DD-PBE0 on HSE06 geometries predicts that B on Si's site next to Mg on Si's site in beta-Si3N4 (P63/m) (charge -2, spin 1/2, about Cs symmetry) has a net spin on all the B atoms of -0.01 electrons, a net spin on all the Mg atoms of 0.00 electrons, a net spin on all the N atoms of 0.99 electrons and a net spin on all the Si atoms of 0.02 electrons.
DFT-HSE06 predicts that Si on B's site next to a vacancy of B in BN (F-43m) (charge 0, spin 1, about Cs symmetry) has a net spin on all the B atoms of -0.03 electrons, a net spin on all the N atoms of 2.03 electrons and a net spin on all the Si atoms of 0.00 electrons.
r²SCAN on HSE06 geometries predicts that the B–Li complex (B(Si)–Li(i)) in α-quartz SiO2 (-1 charge state, S = 1/2, symmetry close to C1) (remark: this charge is never the stable one) has a net spin on all the B atoms of 0.00 electrons, a net spin on all the Li atoms of 0.18 electrons, a net spin on all the O atoms of 0.39 electrons and a net spin on all the Si atoms of 0.42 electrons.